We ran HISS on Cl4H2Si2 (space group P21/c, No. 14) (at 4 GPa) and found that its calculated band gap is 6.1 eV.

We ran PET-OMat-S (machine-learned potential) on AsBaMoO6 (space group P312, No. 149) and found that its volume is 15 Å^3/atom.